Computed values

PET-MAD-S 1.6 (machine-learned potential) gives CdPbSnS<sub>3</sub> (Pm, no. 6) a Γ-point frequency of the computational cell's topmost phonon branch of 271.1 cm^-1.
HSE06@PBE predicts that BaSr<sub>3</sub>Ca<sub>2</sub>Mo<sub>2</sub>O<sub>12</sub> (P-4m2, no. 115) has a calculated band gap E<sub>g</sub> of 3.90 eV.